Computed values

crystal, space group, case, method, remark, surface energy γ [J/m2]
(11-20)-oriented Zn3MgS3Se surface, P3m1, 7.8 Å thick film, HSE, -, 0.44
(0 1 0)-oriented InZnSr3 surface, Cmcm, 10.8 Å thick film, r²SCAN, doubtful: it includes the strain energy of another functional's geometry, 0.32
(11-20)-oriented Ni3La2Ge surface, P-6m2, 8.2 Å thick film, GGA-PBEsol, -, 1.45
(1 0 0)-oriented Zn2Hg3Te5 surface, Imm2, 8.9 Å thick film, r²SCAN, -, 0.20
(10-10)-oriented NiAs-type niobium(II) sulfide surface, P6_3/mmc, 11.3 Å thick film, PET-OMat-S (machine-learned potential), -, 0.76
(10-10)-oriented Fe3As surface, P6_3/mmc, 4.3 Å thick film, GGA-PBEsol, -, 1.16
CaRh2Al2, P4/mbm, "(100) surface, 7.4 Å film", WC, doubtful: it includes the strain energy of another functional's geometry, 2.07
Al2SiSe, I-42d, "(110) surface, 10.1 Å film", GGA-PBEsol, -, 0.74